Crystal & Case & Method & Remark & NQCC C_Q for ¹⁷O [MHz] & Asymmetry parameter of the nuclear quadrupole interaction \\
\hline
a-GaZnO (Ga:Zn = 2:1) & O atom (neighbours Ga at 1.85 Å (which has 4 O), Ga at 1.88 Å (5 O), Ga at 1.93 Å (4 O); 2.61 Å from the defect) at an O vacancy (charge 0; the missing O was bonded to 2 Ga and 1 Zn; nearest metals Ga at 1.4 Å, Zn at 1.7 Å, Ga at 1.8 Å, Zn at 3.3 Å and Ga at 3.5 Å) & HSE06 on r2SCAN geometries & such values missed their lab check; a learned potential made the glass & 5.16 & 0.32 \\
a-GaZnO (Ga:Zn = 1:1) & O atom (neighbours Ga at 1.91 Å (which has 4 O), Zn at 1.92 Å (4 O), Zn at 1.98 Å (4 O), Zn at 2.17 Å (4 O); 3.84 Å from the defect) at an O vacancy (charge 0; the missing O was bonded to 2 Ga and 1 Zn; nearest metals Ga at 1.5 Å, Ga at 1.7 Å, Ga at 3.5 Å, Ga at 3.6 Å and Zn at 3.6 Å) & LAK on r2SCAN geometries & such values missed their lab check; a learned potential made the glass; includes a lasting rearrangement of the glass; the sign means little, as η is near 1 & -2.27 & 0.96 \\
amorphous In-Ga-Zn oxide (In:Ga:Zn = 5:1:3) & O atom (bonded to 3 In; 3.54 Å from the defect) at interstitial H (charge -1; as a hydroxyl; nearest metals Zn at 2.6 Å, In at 2.6 Å, Ga at 2.6 Å, Zn at 2.6 Å and Ga at 2.7 Å) & r2SCAN meta-GGA & such values missed their lab check; a learned potential made the glass; it may ionize in a larger cell; metals trap two of the electrons, and in HSE06 such forms are almost never as stable as charge +1; includes a lasting rearrangement of the glass & 4.61 & 0.23 \\
non-crystalline In–Ga–Zn oxide with [In]:[Ga]:[Zn] = 3:1:1 & O atom (bonded to 2 In, 1 Ga and 1 Zn; 3.54 Å from the defect) at an O vacancy (charge +2; the missing O was bonded to 2 In and 2 Zn; nearest metals Zn at 2.1 Å, In at 2.2 Å, In at 2.4 Å, Zn at 3.1 Å and In at 3.8 Å) & r2SCAN meta-GGA & such values missed their lab check; a learned potential made the glass & 1.16 & 0.67 \\